Q: What does r2SCAN give for Cu1 In1 Pt1 in #129?
A: The Pt-site Vzz is -1.75 ×10²¹ V/m² and the quadrupole asymmetry parameter for platinum is 0.00.

Task: estimate the r2SCAN+rVV10 result for Ac4 Ir2 S1 in #166.
Answer: Ir-site Vzz -2.61 ×10²¹ V/m², quadrupole asymmetry parameter for iridium 0.00, abs(CQ) for Ir 51.5 MHz and highest zero-field quadrupole resonance frequency of the Ir nuclei 25.8 MHz

Task: estimate the r2SCAN+rVV10 result for CsAuSe4 in Cmcm.
Answer: Au-site Vzz 38.2 ×10²¹ V/m² and quadrupole asymmetry parameter for gold 0.00

Q: What does r2SCAN give for Au1 Cu1 Nb1 Ti1 in #99?
A: The Au-site Vzz is -15.5 ×10²¹ V/m², the quadrupole asymmetry parameter for gold is 0.00, the abs(CQ) for Au is 205 MHz and the highest zero-field quadrupole resonance frequency of the Au nuclei is 103 MHz.

Q: What does r2SCAN give for Pd12 Pt1 Sn3 in #123?
A: The Pt-site Vzz is -5.37 ×10²¹ V/m² and the quadrupole asymmetry parameter for platinum is 0.00.

Task: estimate the r2SCAN result for Au1 Pt2 Sc1 in #139.
Answer: Pt-site Vzz 16.7 ×10²¹ V/m², quadrupole asymmetry parameter for platinum 0.00, Au-site Vzz -24.5 ×10²¹ V/m², quadrupole asymmetry parameter for gold 0.00, abs(CQ) for Au 324 MHz and highest zero-field quadrupole resonance frequency of the Au nuclei 162 MHz

Q: What does r2SCAN give for Ir1 Mg2 Zn3 in #166?
A: The Ir-site Vzz is -7.31 ×10²¹ V/m² and the quadrupole asymmetry parameter for iridium is 0.00.

Task: estimate the r2SCAN result for Cu1 Ir1 Rh1 S4 in #74.
Answer: Ir-site Vzz -14.0 ×10²¹ V/m², quadrupole asymmetry parameter for iridium 0.09, abs(CQ) for Ir 275 MHz and highest zero-field quadrupole resonance frequency of the Ir nuclei 138 MHz

Task: estimate the r2SCAN result for Au1 Pt2 Zn4 in #65.
Answer: Pt-site Vzz -11.5 ×10²¹ V/m², quadrupole asymmetry parameter for platinum 0.22, Au-site Vzz 30.6 ×10²¹ V/m², quadrupole asymmetry parameter for gold 0.09, abs(CQ) for Au 404 MHz and highest zero-field quadrupole resonance frequency of the Au nuclei 203 MHz

Q: What does r2SCAN give for Pt1 Si2 Sr1 in #166?
A: The Si-site Vzz is -0.06 ×10²¹ V/m².

Q: What does r2SCAN+rVV10 give for BaPtAuSb2 in P21/m?
A: The Au-site Vzz is -7.11 ×10²¹ V/m², the quadrupole asymmetry parameter for gold is 0.04, the abs(CQ) for Au is 94.1 MHz and the highest zero-field quadrupole resonance frequency of the Au nuclei is 47.1 MHz.

Q: What does r2SCAN+rVV10 give for Au1 Ge1 Te4 in #12?
A: The Au-site Vzz is -6.35 ×10²¹ V/m², the quadrupole asymmetry parameter for gold is 0.14, the abs(CQ) for Au is 84.0 MHz and the highest zero-field quadrupole resonance frequency of the Au nuclei is 42.1 MHz.

Q: What does r2SCAN give for CrIr4Ga3 in P4/mmm?
A: The Ir-site Vzz is -3.32 ×10²¹ V/m² and the quadrupole asymmetry parameter for iridium is 0.16.

Q: What does r2SCAN give for Au1 P2 Sc1 in #129?
A: The Au-site Vzz is 13.5 ×10²¹ V/m² and the quadrupole asymmetry parameter for gold is 0.00.

Q: What does r2SCAN give for skutterudite PrOs₄P₁₂?
A: The Os-site Vzz is 19.2 ×10²¹ V/m², the quadrupole asymmetry parameter for osmium is 0.00, the abs(CQ) for Os is 400 MHz and the highest zero-field quadrupole resonance frequency of the Os nuclei is 200 MHz.

Q: What does r2SCAN give for La2Pd2Pt in Immm?
A: The Pt-site Vzz is -33.9 ×10²¹ V/m² and the quadrupole asymmetry parameter for platinum is 0.90.